{"compound": "reaction RuCl2(CO)3(g) + 3 N2O(g) → Ru(s) + 3 CO2(g) + Cl2(g) + 3 N2(g)", "method": "optB88-vdW//rev-vdW-DF2", "remark": "this method missed its lab check, putting depositions too far uphill", "electronic reaction energy ΔE_r [eV]": -6.56, "free energy of reaction, ΔG_r, at 200 °C and a partial pressure of 1 bar for each gas [eV]": -8.42, "free energy of reaction, ΔG_r, at 300 °C and a partial pressure of 1 bar for each gas [eV]": -8.78, "free energy of reaction, ΔG_r, at 400 °C and a partial pressure of 1 bar for each gas [eV]": -9.13}
{"compound": "the reaction Mo(PF3)6(g) + 12 NH3(g) → Mo(s) + 6 N2(g) + 6 PH3(g) + 18 HF(g)", "method": "optB88-vdW//rev-vdW-DF2", "remark": "this method missed its lab check, putting depositions too far uphill", "electronic reaction energy ΔE_r [eV]": 21.68, "free energy of reaction, ΔG_r, at 200 °C and a partial pressure of 1 bar for each gas [eV]": 7.09, "free energy of reaction, ΔG_r, at 300 °C and a partial pressure of 1 bar for each gas [eV]": 4.58, "free energy of reaction, ΔG_r, at 400 °C and a partial pressure of 1 bar for each gas [eV]": 2.07}
{"compound": "the reaction MoH2Cp2(g) + 2 SiH3N(CH3)2(g) → MoSi2(s) + 2 CH3NCH2(g) + 5 C2H2(g) + 5 H2(g)", "method": "optB88-vdW//rev-vdW-DF2", "remark": "this method missed its lab check, putting depositions too far uphill", "electronic reaction energy ΔE_r [eV]": 11.94, "free energy of reaction, ΔG_r, at 200 °C and a partial pressure of 1 bar for each gas [eV]": 4.81, "free energy of reaction, ΔG_r, at 300 °C and a partial pressure of 1 bar for each gas [eV]": 3.52, "free energy of reaction, ΔG_r, at 400 °C and a partial pressure of 1 bar for each gas [eV]": 2.22}
{"compound": "reaction TiCpCl3(g) + 21/2 SiH2Cl2(g) → TiSi2(s) + CpH(g) + 7 SiHCl3(g) + 3/2 SiCl2(g) + 13/2 H2(g)", "method": "r²SCAN+rVV10//rev-vdW-DF2", "remark": "this method missed its lab check, putting depositions too far uphill", "electronic reaction energy ΔE_r [eV]": 3.00, "free energy of reaction, ΔG_r, at 200 °C and a partial pressure of 1 bar for each gas [eV]": 0.57, "free energy of reaction, ΔG_r, at 300 °C and a partial pressure of 1 bar for each gas [eV]": 0.13, "free energy of reaction, ΔG_r, at 400 °C and a partial pressure of 1 bar for each gas [eV]": -0.32}